Calculated properties

Task: estimate the rev-vdW-DF2 result for the band of the symmetric C-H stretch of CH3 bonded to C (one mode per cell) at the reacting site after the step O-SiMe3* + ZnEt2 → O-ZnEt* + SiMe3Et (earlier: SiMe3(NMe2) binds at O-H and loses NMe2 as HNMe2) on hydroxylated α-cristobalite SiO2(101) (single silanols, 4.9 OH/nm²) (supercell cross-section 1.6 nm²) (remark: the product may have lower forms).
Answer: avg. bond length (stretching bonds) 1.103 Å